Simulation summary

Within r2SCAN meta-GGA, an O atom (bonded to 1 Ga and 3 Zn; 3.06 Å from the defect) at interstitial H (charge -1; as a hydroxyl; nearest metals Zn at 2.4 Å, Zn at 2.4 Å, Zn at 2.5 Å, Zn at 2.8 Å and In at 2.9 Å) in amorphous In-Ga-Zn-O (In:Ga:Zn = 1:1:2) (remark: not checked against measurements; a learned potential made the glass; it may ionize in a larger cell; metals trap two of the electrons, and in HSE06 such forms are almost never as stable as charge +1; includes a lasting rearrangement of the glass; without the cell's charged background, about 0.2 eV higher per unit of positive charge; with the core hole its sign may differ) is found to have an initial-state O 1s binding-energy shift (relative to its element's mean in the defect-free film) of 0.17 eV and an initial-state O 1s binding-energy shift (relative to the same atom without the defect) of 0.04 eV.
Within r2SCAN meta-GGA, an O atom (bonded to 1 In and 2 Ga; 3.67 Å from the defect) at an O vacancy (charge +2; the missing O was bonded to 3 Ga; nearest metals Ga at 1.8 Å, Ga at 2.0 Å, Ga at 2.3 Å, Ga at 2.5 Å and Ga at 3.2 Å) in amorphous In-Ga oxide (In:Ga = 1:5) (remark: not checked against measurements; a learned potential made the glass; includes a lasting rearrangement of the glass; without the cell's charged background, about 0.2 eV higher per unit of positive charge; with the core hole its sign may differ) is found to have an initial-state O 1s binding-energy shift (relative to its element's mean in the defect-free film) of 0.00 eV and an initial-state O 1s binding-energy shift (relative to the same atom without the defect) of 0.06 eV.
Within r2SCAN meta-GGA, an O atom (bonded to 1 In and 3 Zn; 2.81 Å from the defect) at interstitial H (charge -1; as a hydroxyl; nearest metals In at 2.6 Å, Zn at 2.7 Å, In at 2.7 Å, Zn at 2.9 Å and Zn at 2.9 Å) in amorphous InZnO_x (In/Zn = 1/3) (remark: not checked against measurements; a learned potential made the glass; it may ionize in a larger cell; metals trap two of the electrons, and in HSE06 such forms are almost never as stable as charge +1; includes a lasting rearrangement of the glass; without the cell's charged background, about 0.2 eV higher per unit of positive charge; with the core hole its sign may differ) is found to have an initial-state O 1s binding-energy shift (relative to its element's mean in the defect-free film) of -0.46 eV and an initial-state O 1s binding-energy shift (relative to the same atom without the defect) of -0.07 eV.
An O atom (bonded to 3 In and 1 Zn; to 2 In and 1 Zn without the defect; 3.62 Å from the defect) at interstitial H (charge -1; as a hydroxyl; nearest metals In at 2.6 Å, In at 2.7 Å, Ga at 2.7 Å, In at 2.8 Å and In at 3.0 Å) in amorphous In-Ga-Zn-O (In:Ga:Zn = 2:1:2) was studied in r2SCAN meta-GGA (remark: not checked against measurements; a learned potential made the glass; it may ionize in a larger cell; metals trap two of the electrons, and in HSE06 such forms are almost never as stable as charge +1; includes a lasting rearrangement of the glass; without the cell's charged background, about 0.2 eV higher per unit of positive charge; with the core hole its sign may differ), where its initial-state O 1s binding-energy shift (relative to its element's mean in the defect-free film) equals -0.10 eV and its initial-state O 1s binding-energy shift (relative to the same atom without the defect) equals 0.09 eV.